Calculated properties

When hexagonal YCd2 [P6/mmm] is calculated with r²SCAN, the max. atomic moment is 0.12 Bohr magnetons, the saturation magnetic polarisation Js is 0.03 T, the magnitude of the spin polarization at the Fermi level is 25 % and the E(lowest non-FM order) − E(FM) is 3 meV per magnetic atom.